Task: estimate the RPBE//r2SCAN+rVV10 result for a neutral As atom on N's site in H/GaN(000-1) (H coverage of 3/4 monolayer, surface supercell of 1.05 nm²) (remark: r2SCAN+rVV10 missed its lab check).
Answer: segregation energy from the fifth atomic plane to a covered site in the topmost plane (negative means favourable) -0.55 eV, segregation energy from the fifth atomic plane to a 3-fold site in the topmost plane (negative means favourable) -2.66 eV and energy change on moving the solute from the fifth to the third atomic layer (negative if favourable) -0.43 eV